{"compound": "tetragonal GeSc₂Te₄", "space_group": "I4̄, No. 82", "method": "PBEsol", "lattice constant a [Å]": 6.262, "lattice constant c [Å]": 12.46, "density [g/cm³]": 4.574, "mean distance to the nearest neighbour [Å]": 2.782, "mean distance from Sc to its 4 nearest neighbours [Å]": 2.778}
{"compound": "tetragonal BaCaCuBiO₅", "space_group": "P4mm, No. 99", "system": "K incorporated on the Ca sublattice (KCa), 1-in-4 replacement", "method": "PBEsol", "lattice constant a [Å]": 3.987, "lattice constant c [Å]": 8.556, "mean distance from the doped site to its 8 nearest neighbours [Å]": 2.705, "change in volume per atom [%]": 0.546}
{"compound": "Hf3Ta2NbC6", "space_group": "P3m1", "system": "V substituting for Ta (site 1 of 2), 1 in 6", "method": "r2SCAN", "lattice constant a [Å]": 3.209, "lattice constant c [Å]": 15.72, "mean distance from the doped site to its 6 nearest neighbours [Å]": 2.226, "change in volume per atom [%]": -0.820}
{"compound": "HfZr3S6", "space_group": "C2/m", "method": "r2SCAN", "lattice constant a [Å]": 6.263, "lattice constant b [Å]": 10.83, "lattice constant c [Å]": 6.328}
{"compound": "orthorhombic K₃InP₂", "space_group": "Ibam, No. 72", "system": "Ga incorporated on the In sublattice (GaIn), dopant: Ga, 25%", "method": "HSE06", "lattice constant a [Å]": 7.725, "lattice constant b [Å]": 14.33, "lattice constant c [Å]": 6.776, "mean distance from the doped site to its 4 nearest neighbours [Å]": 2.488, "change in volume per atom [%]": -1.686}
{"compound": "trigonal Au₆GeBi₂", "space_group": "P3̄, No. 147", "system": "Mn incorporated on the Bi sublattice (MnBi), 1-in-6 replacement", "method": "PBEsol", "lattice constant a [Å]": 5.771, "lattice constant c [Å]": 6.250, "mean distance from the doped site to its 18 nearest neighbours [Å]": 3.496, "change in volume per atom [%]": -0.754}
{"compound": "tetragonal Fe₃Co₂Pt₇Ni₂", "space_group": "P4/mmm, No. 123", "system": "Al incorporated on the Pt sublattice (AlPt) (next to 8 Co and 4 Pt), dopant: Al, 14.3%", "method": "PBEsol", "lattice constant a [Å]": 2.691, "lattice constant c [Å]": 24.87, "mean distance from the doped site to its 12 nearest neighbours [Å]": 2.531, "change in volume per atom [%]": -1.788}
{"compound": "tetragonal Nb₅Se₄", "space_group": "I4/m, No. 87", "system": "Sn incorporated on the Nb sublattice (SnNb) (12-fold site), 1-in-15 replacement", "method": "r2SCAN", "lattice constant a [Å]": 10.08, "lattice constant c [Å]": 3.370, "mean distance from the doped site to its 12 nearest neighbours [Å]": 2.974, "change in volume per atom [%]": 0.383}
{"compound": "thortveitite-type In2Ge2O7", "space_group": "C2/m", "system": "Bi substituting for Ge, 1 in 6", "method": "HSE06", "lattice constant a [Å]": 6.645, "lattice constant b [Å]": 9.028, "lattice constant c [Å]": 5.011, "mean distance from the doped site to its 4 nearest neighbours [Å]": 2.065, "change in volume per atom [%]": 2.451}
{"compound": "tetragonal Sr₃Sn₄Sb", "space_group": "I4/mcm, No. 140", "system": "Ba incorporated on the Sr sublattice (BaSr) (11-fold site), 1-in-12 replacement", "method": "r2SCAN", "lattice constant a [Å]": 8.992, "lattice constant c [Å]": 12.86, "mean distance from the doped site to its 11 nearest neighbours [Å]": 3.737, "change in volume per atom [%]": 0.868}
{"compound": "monoclinic Ti₃C₂N", "space_group": "C2/m, No. 12", "system": "Mo incorporated on the Ti sublattice (MoTi) (site 2 of 2), 1-in-15 replacement", "method": "r2SCAN", "lattice constant a [Å]": 5.257, "lattice constant b [Å]": 9.129, "lattice constant c [Å]": 3.040, "mean distance from the doped site to its 6 nearest neighbours [Å]": 2.167, "change in volume per atom [%]": 0.221}
{"compound": "h-TiAl₂", "system": "Ag incorporated on the Ti sublattice (AgTi), dopant: Ag, 12.5%", "method": "r2SCAN", "lattice constant a [Å]": 3.937, "lattice constant b [Å]": 12.06, "lattice constant c [Å]": 3.996, "mean distance from the doped site to its 12 nearest neighbours [Å]": 2.841, "change in volume per atom [%]": 0.607}
{"compound": "Ca3Pt8In", "space_group": "Cm", "method": "r2SCAN", "lattice constant a [Å]": 9.333, "lattice constant b [Å]": 5.387, "lattice constant c [Å]": 9.343}
{"compound": "rhombohedral Na₂AgTlF₆", "space_group": "R3, No. 146", "system": "Sn incorporated on the Tl sublattice (SnTl), 1-in-4 replacement", "method": "r2SCAN", "lattice constant a [Å]": 5.838, "lattice constant c [Å]": 15.23, "mean distance from the doped site to its 6 nearest neighbours [Å]": 1.981, "change in volume per atom [%]": 0.254}
{"compound": "ZrTiO4", "space_group": "P2/c", "system": "Hf substituting for Zr, 1 in 4", "method": "r2SCAN", "lattice constant a [Å]": 4.901, "lattice constant b [Å]": 5.177, "lattice constant c [Å]": 5.043, "mean distance from the doped site to its 8 nearest neighbours [Å]": 2.199, "change in volume per atom [%]": -0.514}
{"compound": "tetragonal Ga₃AlAs₄", "space_group": "P4̄m2, No. 115", "system": "Si incorporated on the Ga sublattice (SiGa) (site 1 of 2), dopant: Si, 8.33%", "method": "r2SCAN", "lattice constant a [Å]": 4.031, "lattice constant c [Å]": 11.24, "mean distance from the doped site to its 4 nearest neighbours [Å]": 2.400, "change in volume per atom [%]": 0.243}
{"compound": "ZrTiSn2S8", "space_group": "P2/m", "system": "P substituting for S (next to 2 Sn and 1 Ti), 1 in 16", "method": "r²SCAN+D3(BJ)", "lattice constant a [Å]": 6.408, "lattice constant b [Å]": 3.610, "lattice constant c [Å]": 11.45, "mean distance from the doped site to its 3 nearest neighbours [Å]": 2.542, "change in volume per atom [%]": -0.526}
{"compound": "orthorhombic FeIr₃Zn₂", "space_group": "Cmmm, No. 65", "method": "PBEsol", "lattice constant a [Å]": 4.215, "lattice constant b [Å]": 12.65, "lattice constant c [Å]": 5.969, "density [g/cm³]": 15.93, "mean distance to the nearest neighbour [Å]": 2.565, "shortest distance between two atoms [Å]": 2.552}
{"compound": "tetragonal Ti₂MoPd", "space_group": "P4/mmm, No. 123", "system": "Hf incorporated on the Mo sublattice (HfMo), 1-in-8 replacement", "method": "r2SCAN", "lattice constant a [Å]": 3.181, "lattice constant c [Å]": 6.266, "mean distance from the doped site to its 8 nearest neighbours [Å]": 2.812, "change in volume per atom [%]": 1.405}
{"compound": "NiAs-type BaO", "space_group": "P6₃/mmc, No. 194", "system": "Ca incorporated on the Ba sublattice (CaBa), 1-in-18 replacement", "method": "r2SCAN", "lattice constant a [Å]": 3.766, "lattice constant c [Å]": 6.573, "mean distance from the doped site to its 6 nearest neighbours [Å]": 2.544, "change in volume per atom [%]": -1.760}
{"compound": "orthorhombic Li₇AuN₂", "space_group": "Cmmm, No. 65", "system": "O incorporated on the N sublattice (ON), 1-in-12 replacement", "method": "r2SCAN", "lattice constant a [Å]": 6.342, "lattice constant b [Å]": 10.38, "lattice constant c [Å]": 3.832, "mean distance from the doped site to its 7 nearest neighbours [Å]": 1.987, "change in volume per atom [%]": -1.013}
{"compound": "orthorhombic SiGe", "space_group": "Pnnm, No. 58", "method": "r2SCAN", "lattice constant a [Å]": 5.546, "lattice constant b [Å]": 7.836, "lattice constant c [Å]": 3.922}
{"compound": "1T-VS₂", "space_group": "P3̄m1, No. 164", "system": "Sc incorporated on the vanadium sublattice (Sc(V)), 1-in-9 replacement", "method": "r²SCAN+D3(BJ)", "lattice constant a [Å]": 3.281, "lattice constant c [Å]": 5.715, "mean distance from the doped site to its 6 nearest neighbours [Å]": 2.476, "change in volume per atom [%]": 2.396}
{"compound": "orthorhombic TiSi₆C₇", "space_group": "Imm2, No. 44", "method": "r2SCAN", "lattice constant a [Å]": 3.105, "lattice constant b [Å]": 21.96, "lattice constant c [Å]": 4.400}
{"compound": "zinc-blende InP", "space_group": "F-43m", "method": "PBEsol", "lattice constant a [Å]": 5.878, "experiment": "a = 5.87 Å (300 K)"}
{"compound": "δ-Al₃Ni₂", "space_group": "P3̄m1, No. 164", "system": "Bi incorporated on the Ni sublattice (BiNi), 1-in-12 replacement", "method": "r2SCAN", "lattice constant a [Å]": 4.083, "lattice constant c [Å]": 4.936, "mean distance from the doped site to its 11 nearest neighbours [Å]": 2.801, "change in volume per atom [%]": 5.490}
{"compound": "orthorhombic GeSi₂", "space_group": "Pmna, No. 53", "method": "r2SCAN", "lattice constant a [Å]": 3.900, "lattice constant b [Å]": 11.71, "lattice constant c [Å]": 5.501}
{"compound": "tetragonal CrMn₂Si", "space_group": "P4/mmm, No. 123", "method": "PBEsol", "lattice constant a [Å]": 2.784, "lattice constant c [Å]": 5.486}
{"compound": "hexagonal Ni₃AgIn₂", "space_group": "P6̄m2, No. 187", "method": "r2SCAN", "lattice constant a [Å]": 5.141, "lattice constant c [Å]": 4.345}
{"compound": "B2 PdCu", "space_group": "Pm-3m", "system": "Bi substituting for Pd, 1 in 16", "method": "r2SCAN", "lattice constant a [Å]": 3.001, "mean distance from the doped site to its 8 nearest neighbours [Å]": 2.704, "change in volume per atom [%]": 2.194}
{"compound": "Ag6Au", "space_group": "Fmmm", "method": "r2SCAN", "lattice constant a [Å]": 4.106, "lattice constant b [Å]": 4.099, "lattice constant c [Å]": 28.83, "density [g/cm³]": 11.56, "mean distance to the nearest neighbour [Å]": 2.900, "mean distance from Au to its 12 nearest neighbours [Å]": 2.910}
{"compound": "cubic ZrFe₄Au", "space_group": "F4̄3m, No. 216", "system": "Al incorporated on the Fe sublattice (AlFe), 1-in-16 replacement", "method": "r2SCAN", "lattice constant a [Å]": 6.993, "mean distance from the doped site to its 6 nearest neighbours [Å]": 2.504, "change in volume per atom [%]": 0.762}